DFT results

r2SCAN meta-GGA gives tetragonal Er2NiSb2 (P-4m2) (remark: the crystal is unstable) a negative of the reaction energy for O2 uptake of 10.00 eV per molecule.